formula & space group & functional & average electron effective mass [mₑ] & experiment \\
\hline
orthorhombic Bi2Se3 & Pnma & DFT-PBE & 0.27 & Bi2Se3 (trigonal, R-3m): electron mass 0.15 m_e (density-of-states) \\